First-principles data

According to LAK on r²SCAN geometries, an O atom (neighbours Zn at 1.89 Å (which has 4 O), Zn at 1.98 Å (5 O), In at 2.13 Å (6 O), In at 2.22 Å (4 O); 3.19 Å from the defect) at an O vacancy (charge 0; the missing O was bonded to 2 In and 2 Zn; nearest metals Zn at 1.5 Å, In at 1.9 Å, In at 2.4 Å, Zn at 2.6 Å and Zn at 3.0 Å) in amorphous In-Zn oxide (In:Zn = 1:3) (remark: such values missed their lab check; a learned potential made the glass; it may ionize in a larger cell; includes a lasting rearrangement of the glass; the sign means little, as η is near 1) has a quadrupole coupling C_Q of ¹⁷O of 2.35 MHz and a field-gradient asymmetry η of 0.90.
According to HSE06 on r²SCAN geometries, an O atom (bonded to 2 In and 1 Ga; 3.43 Å from the defect) at interstitial H (charge -1; as a hydroxyl; nearest metals Zn at 2.3 Å, Ga at 2.5 Å, Zn at 2.8 Å, Ga at 2.9 Å and Ga at 3.2 Å) in InGaZnO4 with an amorphous structure (remark: such values missed their lab check; a learned potential made the glass; it may ionize in a larger cell; metals trap two of the electrons, and in HSE06 such forms are almost never as stable as charge +1; includes a lasting rearrangement of the glass) has a quadrupole coupling C_Q of ¹⁷O of 3.81 MHz.
At the HSE06 on r²SCAN geometries level, an O atom (bonded to 3 In; 3.29 Å from the defect) at interstitial H (charge -1; as a hydroxyl; nearest metals Zn at 2.3 Å, In at 2.5 Å, In at 2.6 Å, In at 2.6 Å and In at 2.8 Å) in amorphous indium gallium zinc oxide with an atomic ratio of In:Ga:Zn = 4:1:1 (remark: such values missed their lab check; a learned potential made the glass; it may ionize in a larger cell; metals trap two of the electrons, and in HSE06 such forms are almost never as stable as charge +1) shows a quadrupole coupling C_Q of ¹⁷O of 4.77 MHz.
According to HSE06 on r²SCAN geometries, an O atom (bonded to 3 In at 2.05 to 2.15 Å) in amorphous indium gallium zinc oxide with an atomic ratio of In:Ga:Zn = 2:1:2 (quenched sample no. 3, free of defects) (remark: such values missed their lab check; a learned potential made the glass) has a quadrupole coupling C_Q of ¹⁷O of 6.00 MHz.
According to r²SCAN, an O atom (bonded to 3 In and 1 Zn; 2.57 Å from the defect) at interstitial H (charge -1; as H on metal; nearest metals In at 1.9 Å, In at 1.9 Å, In at 2.1 Å, In at 3.0 Å and In at 3.2 Å) in non-crystalline In-Zn oxide of metal composition In:Zn = 5:1 (remark: such values missed their lab check; a learned potential made the glass; usually not the lowest form at this charge) has a quadrupole coupling C_Q of ¹⁷O of -1.74 MHz and a field-gradient asymmetry η of 0.89.
According to r²SCAN, an O atom (neighbours Zn at 2.04 Å (which has 4 O), In at 2.06 Å (5 O), In at 2.25 Å (5 O), Zn at 2.27 Å (4 O); 2.63 Å from the defect) at interstitial H (charge -1; as H on metal; nearest metals Ga at 1.7 Å, Zn at 1.7 Å, In at 3.0 Å, Ga at 3.0 Å and In at 3.2 Å) in amorphous indium gallium zinc oxide with an atomic ratio of In:Ga:Zn = 2:2:1 (remark: such values missed their lab check; a learned potential made the glass; usually not the lowest form at this charge; includes a lasting rearrangement of the glass) has a quadrupole coupling C_Q of ¹⁷O of 2.77 MHz and a field-gradient asymmetry η of 0.84.
At the LAK on r²SCAN geometries level, an O atom (bonded to 4 In; 2.74 Å from the defect) at interstitial H (charge -1; as a hydroxyl; nearest metals Zn at 2.5 Å, In at 2.5 Å, In at 2.5 Å, In at 2.7 Å and Zn at 2.9 Å) in amorphous In-Ga-Zn oxide (In:Ga:Zn = 4:2:3) (remark: such values missed their lab check; a learned potential made the glass; it may ionize in a larger cell; metals trap two of the electrons, and in HSE06 such forms are almost never as stable as charge +1) shows a quadrupole coupling C_Q of ¹⁷O of -2.08 MHz.
According to LAK on r²SCAN geometries, an O atom (bonded to 2 Ga and 1 Zn; 3.61 Å from the defect) at interstitial H (charge +1; as a hydroxyl; nearest metals Ga at 2.4 Å, Ga at 2.4 Å, Ga at 2.7 Å, Ga at 2.8 Å and Ga at 3.2 Å) in amorphous indium gallium zinc oxide with an atomic ratio of In:Ga:Zn = 1:2:1 (remark: such values missed their lab check; a learned potential made the glass; includes a lasting rearrangement of the glass) has a quadrupole coupling C_Q of ¹⁷O of 4.65 MHz.